Co6 Cu1 Pt1 (space group Fm-3m) by DFT-r2SCAN → maximum local moment m_max 2.03 μ_B, magnetization 1.47 T, spin polarization ratio at the Fermi energy (absolute value) 58 %, energy by which FM order is favored over the best competing order 158.8 meV per magnetic atom
V3CS2 (space group P63/mmc) by DFT-r2SCAN → maximum local moment m_max 1.57 μ_B, magnetization 0.00 T, spin polarization ratio at the Fermi energy (absolute value) 0.00 %, energy by which FM order is favored over the best competing order -73 meV per magnetic atom
Cs1 Mn2 Sb2 Tl1 (space group P4mm) by r2SCAN+rVV10 → maximum local moment m_max 4.13 μ_B, magnetization 0.00 T, energy by which FM order is favored over the best competing order -245 meV per magnetic atom
Fe2 Ga1 O6 V1 (space group P21/m) by r2SCAN+U → maximum local moment m_max 3.96 μ_B, magnetization 0.21 T, energy by which FM order is favored over the best competing order -150 meV per magnetic atom
Ga1 Mn2 Ni1 (space group P4/nmm) by DFT-r2SCAN → maximum local moment m_max 3.63 μ_B, magnetization 0.00 T, spin polarization ratio at the Fermi energy (absolute value) 0.00 %
Co2 Fe1 Tc1 (space group Cmcm) by DFT-PBEsol → maximum local moment m_max 0.75 μ_B, magnetization 0.00 T, spin polarization ratio at the Fermi energy (absolute value) 0.00 %, energy by which FM order is favored over the best competing order -9 meV per magnetic atom
Os3 Si1 U2 (space group P63/mmc) by DFT-r2SCAN (remark: the magnetic order is undecided) → maximum local moment m_max 1.30 μ_B, magnetization 0.30 T, spin polarization ratio at the Fermi energy (absolute value) 32 %, energy by which FM order is favored over the best competing order 4 meV per magnetic atom
NiPd6Sn (space group Fm-3m) by DFT-PBEsol → maximum local moment m_max 0.68 μ_B, magnetization 0.11 T, spin polarization ratio at the Fermi energy (absolute value) 33 %, energy by which FM order is favored over the best competing order 15 meV per magnetic atom
Hf1 La1 Mn1 O5 (space group P21/c) by r2SCAN+U → maximum local moment m_max 3.31 μ_B, magnetization 0.00 T, energy by which FM order is favored over the best competing order -10.9 meV per magnetic atom
FeScAlVN4 (space group Pc) by DFT-r2SCAN → maximum local moment m_max 3.10 μ_B, magnetization 0.16 T, spin polarization ratio at the Fermi energy (absolute value) 39 %, energy by which FM order is favored over the best competing order -45 meV per magnetic atom
Bi1 Ni2 O6 Ti1 (space group R3) by r2SCAN+U+rVV10 (remark: the magnetic order is undecided) → maximum local moment m_max 1.69 μ_B, magnetization 0.00 T, energy by which FM order is favored over the best competing order -12 meV per magnetic atom
Bi2 Hf1 Ni1 O6 (space group Pc) by r2SCAN+U+rVV10 → maximum local moment m_max 1.68 μ_B, magnetization 0.00 T, energy by which FM order is favored over the best competing order -40 meV per magnetic atom
Bi1 O5 Ru2 (space group P21/c) by r2SCAN+rVV10 → maximum local moment m_max 0.73 μ_B, magnetization 0.06 T, spin polarization ratio at the Fermi energy (absolute value) 35 %, energy by which FM order is favored over the best competing order 14 meV per magnetic atom
Ca1 Fe1 Si1 (space group P-6m2) by DFT-r2SCAN → maximum local moment m_max 2.71 μ_B, magnetization 0.00 T, energy by which FM order is favored over the best competing order -104 meV per magnetic atom
Cr1 Ga4 Ge1 (space group C2) by DFT-r2SCAN → maximum local moment m_max 1.99 μ_B, magnetization 0.00 T, spin polarization ratio at the Fermi energy (absolute value) 0.00 %, energy by which FM order is favored over the best competing order -13 meV per magnetic atom
DyFe4Si2 (space group Pnnm) by DFT-r2SCAN (remark: 4f moments left out) → maximum local moment m_max 2.57 μ_B, magnetization 1.07 T, spin polarization ratio at the Fermi energy (absolute value) 26 %, energy by which FM order is favored over the best competing order 6 meV per magnetic atom
Bi1 S7 Ta2 (space group Pm) by r2SCAN+rVV10 → maximum local moment m_max 0.06 μ_B, magnetization 0.00 T, spin polarization ratio at the Fermi energy (absolute value) 2 %, energy by which FM order is favored over the best competing order 4 meV per magnetic atom
TiCrMnC (space group P4/mmm) by DFT-PBEsol → maximum local moment m_max 1.47 μ_B, magnetization 0.27 T, spin polarization ratio at the Fermi energy (absolute value) 34 %
O3 Pt2 (space group P-1) by DFT-r2SCAN (remark: the magnetic order is undecided) → maximum local moment m_max 0.35 μ_B, magnetization 0.03 T, spin polarization ratio at the Fermi energy (absolute value) 27 %, energy by which FM order is favored over the best competing order -1 meV per magnetic atom
Ir1 Mn2 O6 (space group P21/c) by r2SCAN+U → maximum local moment m_max 2.58 μ_B, magnetization 0.00 T, energy by which FM order is favored over the best competing order -13 meV per magnetic atom
Hf2 O5 Ti1 (space group Pca21) by r2SCAN+U → maximum local moment m_max 0.65 μ_B, magnetization 0.00 T, energy by which FM order is favored over the best competing order -21.1 meV per magnetic atom
Ba3 Ni2 O5 (space group Cmcm) by r2SCAN+U → maximum local moment m_max 1.52 μ_B, magnetization 0.00 T, energy by which FM order is favored over the best competing order -122 meV per magnetic atom
Mo2 O3 (space group R-3c) by r2SCAN+U → maximum local moment m_max 1.70 μ_B, magnetization 0.00 T, energy by which FM order is favored over the best competing order -203.3 meV per magnetic atom
Cs3 Fe1 I5 (space group Pma2) by r2SCAN+U+rVV10 (remark: the magnetic order is undecided) → maximum local moment m_max 3.58 μ_B, magnetization 0.06 T, energy by which FM order is favored over the best competing order -8 meV per magnetic atom
Ge1 Ni1 O5 Ru1 (space group Cc) by r2SCAN+U → maximum local moment m_max 1.62 μ_B, magnetization 0.00 T, energy by which FM order is favored over the best competing order -44 meV per magnetic atom
Au1 Ir1 O4 (space group C2/m) by DFT-r2SCAN (remark: the magnetic order is undecided) → maximum local moment m_max 0.25 μ_B, magnetization 0.05 T, spin polarization ratio at the Fermi energy (absolute value) 14 %, energy by which FM order is favored over the best competing order 1 meV per magnetic atom
CuCo2Se3 (space group P21/m) by r2SCAN+rVV10 → maximum local moment m_max 2.15 μ_B, magnetization 0.00 T, energy by which FM order is favored over the best competing order -81 meV per magnetic atom
Nd3Tb3CrBiTe (space group P-6) by DFT-r2SCAN (remark: 4f moments left out) → maximum local moment m_max 3.66 μ_B, magnetization 0.05 T, spin polarization ratio at the Fermi energy (absolute value) 20 %, energy by which FM order is favored over the best competing order 109 meV per magnetic atom
ordered Ba0.25Sr1.75TiTcO6 (space group Pmmm) by DFT-r2SCAN → maximum local moment m_max 1.43 μ_B, magnetization 0.00 T, energy by which FM order is favored over the best competing order -401 meV per magnetic atom
TaMn2B4 (space group Immm) by DFT-r2SCAN → maximum local moment m_max 2.36 μ_B, magnetization 0.88 T, spin polarization ratio at the Fermi energy (absolute value) 19 %, energy by which FM order is favored over the best competing order 61 meV per magnetic atom
Cr1 Ni1 V2 (space group P42/mmc) by DFT-r2SCAN → maximum local moment m_max 2.30 μ_B, magnetization 0.00 T, spin polarization ratio at the Fermi energy (absolute value) 0.00 %, energy by which FM order is favored over the best competing order -257 meV per magnetic atom
C1 Fe3 Sc1 (space group Pm-3m) by DFT-r2SCAN (remark: the magnetic order is undecided) → maximum local moment m_max 2.02 μ_B, magnetization 0.00 T, spin polarization ratio at the Fermi energy (absolute value) 0.00 %, energy by which FM order is favored over the best competing order -20 meV per magnetic atom